DFT results

RbBeP in #194 | LDA | mh* (harmonic average over directions): 0.406 m_e
Sb2O3 in #11 | vdW-DF2 (remark: doubtful) | mh* (harmonic average over directions): 1.391 m_e
Tl3ErV2O8 in #164 | r2SCAN (remark: doubtful) | mh* (harmonic average over directions): 1.139 m_e
Cd2Mn2SSe3 in #1, +1.2% [001] uniaxial strain | HSE06 | mh* (harmonic average over directions): 0.647 m_e | maximum local spin moment: 4.489 μB
Th4N2As2SO in #21 | r2SCAN | mh* (harmonic average over directions): 0.331 m_e | median photon energy hν for optical transitions: 3.607 eV
CsRbNiC2 in #187 | HSE06 (remark: doubtful) | mh* (harmonic average over directions): 0.582 m_e
C2Cl3N in #14, at a pressure of 1.5 GPa | r2SCAN+D3(BJ)-ATM | mh* (harmonic average over directions): 2.887 m_e
Ge2SeTe in #31, +2.4% biaxial (010) strain at constant perpendicular cell length | GLLB-SC | mh* (harmonic average over directions): 0.371 m_e